Computed values

At the r2SCAN+SOC level, a (0001) slab of Rh$_3$Pt (space group P6$_3$/mmc) (8.8 Å slab) shows a work function φ of 5.38 eV.